Computed values

Compound	Symmetry	Method	Computed energy band gap [eV]
MgTaNbO6	P-31c, no. 163	HSE	4.80
Cs4TlMn3Br12	Im-3m, no. 229	HSE	0.53